DFT results

With transition-state theory on r2SCAN+rVV10 (no better than guessing on published processes), we obtain for the initial uptake of tricarbonyl(trimethylenemethane)ruthenium after the inhibitor (tert-butyl)(dimethylamino)dimethylsilane (100 Pa; a full layer wherever it stays) on bare TiN(100) versus amorphous SiO2 with 4.1 OH per nm² (precursor at 10 Pa) (remark: this method missed its lab check on sticking probabilities; first steps on ideal surfaces, not a film's selectivity; one patch of a glass that a learned potential made; the limits are for a further step that takes 1 s or no time; the reference surface relaxed to a lower form; the slab has a lower form; this approach missed its lab check on selectivity; uptake on SiO2 is rough) a lower-bound log₁₀ uptake-rate ratio, TiN(100)/SiO2, at 150 °C of 18.3, a lower-bound log₁₀ uptake-rate ratio, TiN(100)/SiO2, at 250 °C of 12.7, an upper limit of the base-10 logarithm of the uptake rate on TiN(100) relative to SiO2 at 150 °C of 21.8 and an upper limit of the base-10 logarithm of the uptake rate on TiN(100) relative to SiO2 at 250 °C of 21.3.
Calculations on the reactant complex of the gas-phase abstraction Ir(acac)(CO)2 + Cl → Ir(CH3C(O)CHC(CH2)O)(CO)2 + HCl (doublet; acac: acetylacetonate) with ωB97M-V//ωB97X-D3(BJ) (remark: not checked against measurements) yield an enthalpy change from the free reactants at 298 K of -163.4 kJ mol⁻¹.
With DFT-r2SCAN, we obtain for C on N's site next to O on N's site in BN (F-43m) (charge 0) a Bader charge on a single B atom at 1.0 Å from the defect centre of 2.11 e, an average Bader charge of 2 B atoms 2.0 Å from the defect center of 2.10 e, an average Bader charge of 2 B atoms 2.1 Å from the defect center of 2.23 e, a B QTAIM charge (single atom, 2.7 Å from the defect centre, lower-valued of 2 site types there) of 2.09 e, a net Bader charge of one boron atom located 2.7 Å from the center of the defect, for the higher-valued of 2 kinds of site there of 2.23 e and an average Bader charge of 2 N atoms 2.8 Å from the defect center of -2.20 e.
With scalar-relativistic LDA, we obtain for the V + Ge system (two neutral atoms in free space) (lowest electronic state found, classical scattering by the repulsive part of the potential, by centre-of-mass energy) (remark: not checked against measurements) a diffusion cross section at 100 eV of 3.61 Å², a diffusion cross section at 300 eV of 2.21 Å², a diffusion cross section at 1000 eV of 1.12 Å² and a diffusion cross section at 3000 eV of 0.572 Å².
With dielectric-dependent range-separated hybrid r2SCAN, we obtain for S adatom on freestanding monolayer 1T-HfS2 a ground-state charge for electron chemical potential at midgap of 0.00 e, a highest accessible stable charge state q of 2 e and a most negative stable charge state of -2 e.
With DFT-r2SCAN, we obtain for a Ga atom (bonded to 4 O; 3.80 Å from the defect) at an O vacancy holding one H (charge -1; as H on metal; the missing O was bonded to 2 Ga and 1 Zn; nearest metals Ga at 1.4 Å, Zn at 1.5 Å, Ga at 2.1 Å, Zn at 3.1 Å and Ga at 3.3 Å) in amorphous Ga-Zn oxide (Ga:Zn = 2:1) (remark: not checked against measurements; a learned potential made the glass; metals trap two of the electrons, and in HSE06 such forms are almost never as stable as charge +1; without the cell's charged background, about 0.2 eV higher per unit of positive charge; with the core hole its sign may differ) an initial-state chemical shift of the Ga 1s binding energy from its mean in the defect-free film of -0.30 eV and an initial-state chemical shift of the Ga 1s XPS binding energy from the same atom's defect-free value of -0.03 eV.
Calculations on a surface O atom (bonded to Hf, and to Mo of the adsorbate; 0.7 Å above the adsorbate-free surface's top heavy atom) beside the adsorbed product of the step O-MoF5* + H2O → O-MoF4(OH)* + HF (earlier: MoF6 binds at O-H and loses F as HF) on hydroxylated monoclinic HfO2(-111), with 2.3 terminal OH and 2.3 bridging OH per nm² (coverage 0.76 per nm²) with r2SCAN+rVV10 (remark: the product may have lower forms) yield an interatomic distance between bonded O and Hf atoms of 2.29 Å and a substrate–adsorbate bond distance d(O–Mo) of 1.72 Å.
Calculations on the (301) surface of RuAl (Pm-3m) (unreconstructed, vicinal to Al-ended (100), second lowest-energy edge termination in PBEsol at midway chemical potentials, whose least coordinated atom is Al with 8 neighbours, with 0.5 fewer Al atoms per period than the crystal and its terraces would have) with r2SCAN+rVV10 on rescaled PBEsol geometries (remark: not checked against measurements) yield a vacuum work function of 4.08 eV.
With B3LYP-D4/C-PCM with 12 explicit outer waters, we obtain for aqueous-phase [Au(OH)(H2O)] (linear, singlet) an average Au–OH bond length of 2.014 Å, an average Au–OH₂ bond length of 2.076 Å, a mean H-bond count with outer waters (solute as donor) of 2.7 and a mean count of accepted hydrogen bonds from outer-sphere water of 3.
Calculations on one CO molecule in SiBCN (amorphous, 8 at% H, model formula Si28B24N54C8H10) (at one cell's bottleneck, in a ring of 4 Si, 4 B, 2 C and 6 N atoms, centred 1.84 Å from the nearest atom of the undisturbed glass, closest contact O to H 1.88 Å) with transition-state theory on r2SCAN+rVV10 (remark: not checked against measurements; the glass is a bond-switching model; for the intact gas, which may also react with the glass; uncertain by an order of magnitude or more; a real film may be far more permeable) yield a log₁₀ gas permeability in mol·m/(m²·s·Pa), that cell, dilute limit, 200 °C of -25.7 and a log₁₀ gas permeability in mol·m/(m²·s·Pa), that cell, dilute limit, 400 °C of -22.7.
Calculations on P42/nmc tetragonal Hf0.5Zr0.5O2, La on 6.25% of cation sites, compensating O vacancies on 1.56% of O sites (stress-free, one quasi-random Hf15Zr15La2O63 cell) with r2SCAN+rVV10 (remark: the tetragonal cell is distorted, and is tetragonal only on average; the atoms moved further after the cell was relaxed, which leaves some stress) yield a V/N_cation of 34.03 Å3.
Calculations on Al on Ga's site next to interstitial F in InGaZnO4 (P2/m) (Ga and Zn ordered in rows, charge -1, atom: Al with 1 F at 1.82 Å and 5 O at 1.87 to 2.09 Å, part of the defect) with r2SCAN ΔSCF (remark: such values missed their lab check, which had only other elements) yield an Al 2p binding energy minus that of aluminum substituting for gallium in charge state 0 of -0.27 eV, an initial-state term of ΔEB(Al 2p) (reference: Al on the Ga site, defect charge 0) of -0.29 eV and a final-state relaxation contribution to the Al 2p BE shift (reference: Al on the Ga sublattice at charge 0) of 0.02 eV.
With DFT-HSE06, we obtain for the Σ41 (540)[001] symmetric tilt grain boundary in diamond-cubic Si (remark: not checked against measurements; may depend on the cell's size) a separation work of 2.76 J m⁻².
Calculations on gaseous SnCl2(NEtMe) (name: dichloro(ethylmethylamido)tin) with ωB97M-V//ωB97X-D3(BJ) (remark: not checked against measurements; the ion is at best metastable) yield an adiabatic ionization potential of 7.91 eV.
With DFT-r2SCAN, we obtain for GaAs (F-43m) with Ge replacing 3.7% of the As atoms (8.1×10²⁰ cm⁻³) (periodic array of neutral dopants, at the undoped r2SCAN lattice) an average linear lattice strain if the cell were allowed to relax of 0.027 % and a dopant lattice expansion coefficient β = (Δa/a)/N of 0.33 Å3.
With transition-state theory on r2SCAN+rVV10 (no better than guessing on published processes), we obtain for the initial uptake of trimethylaluminium after the inhibitor bis(dimethylamino)dimethylsilane (100 Pa; a full layer wherever it stays) on clean Ru(0001) vs. amorphous Al2O3 with 7.2 OH/nm² (precursor at 10 Pa) (remark: this method missed its lab check on sticking probabilities; first steps on ideal surfaces, not a film's selectivity; one patch of a glass that a learned potential made; the slab has a lower form; this approach missed its lab check on selectivity; uptake on Ru(0001) may be too high) a log10 of the uptake rate ratio of Ru(0001) to Al2O3 at 150 °C of 0.0.